We ran HSEsol on LuGa2Al2 (space group #139) (+2% equibiaxial strain in (001)) and found that its density of states N(E) averaged over approximately E_F ± 0.2 eV is 0.345 states/eV per atom.

When W2B3 (space group #44) (+1% equibiaxial strain in (100)) is calculated with r2SCAN-L, the density of states N(E) averaged over approximately E_F ± 0.2 eV is 0.269 states/eV per atom.

When Rb2TlRuF6 (space group #225) is calculated with r2SCAN (remark: doubtful: the average over energy may be far from the value at the Fermi level itself, and can even change the other way), the density of states N(E) averaged over approximately E_F ± 0.2 eV is 0.827 states/eV per atom.

We ran r2SCAN on Hf3Ta2AlC2 (space group #156) and found that its density of states N(E) averaged over approximately E_F ± 0.2 eV is 0.561 states/eV per atom.

We ran LDA (VWN) on BaLa2Ir (space group #166) and found that its density of states N(E) averaged over approximately E_F ± 0.2 eV is 0.911 states/eV per atom.

We ran LDA on La2Pd (space group #166) and found that its density of states N(E) averaged over approximately E_F ± 0.2 eV is 1.265 states/eV per atom and its mean carrier speed at the Fermi energy is 3.545 10⁵ m/s.

When CaRuN3 (space group #63) (lattice fixed to that of CaFeN3) is calculated with r2SCAN, the density of states N(E) averaged over approximately E_F ± 0.2 eV is 0.434 states/eV per atom.

When Ti3Mo2Al (space group #123) (under 12 GPa) is calculated with optB88-vdW, the density of states N(E) averaged over approximately E_F ± 0.2 eV is 1.024 states/eV per atom.

When TaW4Cr4 (space group #139) (+2% equibiaxial strain in (001)) is calculated with N12, the density of states N(E) averaged over approximately E_F ± 0.2 eV is 0.582 states/eV per atom.

When Zr4CN (space group #119) is calculated with PBEsol, the density of states N(E) averaged over approximately E_F ± 0.2 eV is 0.566 states/eV per atom.

When CoNi2Ge (space group #123) (lattice fixed to that of CoNi2Sn) is calculated with r2SCAN, the density of states N(E) averaged over approximately E_F ± 0.2 eV is 0.715 states/eV per atom, the mean carrier speed at the Fermi energy is 3.372 10⁵ m/s, the spin polarization near E_F is -25.05 % and the max. atomic spin moment m_s is 1.895 μB.

We ran PBEsol on V (space group Pm-3n) and found that its density of states N(E) averaged over approximately E_F ± 0.2 eV is 1.361 states/eV per atom.